Task: estimate the ωB97M-V//ωB97X-D3(BJ) result for the product complex for the gas-phase ligand-exchange reaction WOF$_{4}$ + SiH$_{2}$Cl$_{2}$ → WOClF$_{3}$ + SiH$_{2}$ClF (calculated as a singlet) (remark: not checked against measurements).
Answer: enthalpy at 298 K relative to the separated reactants -52.5 kJ/mol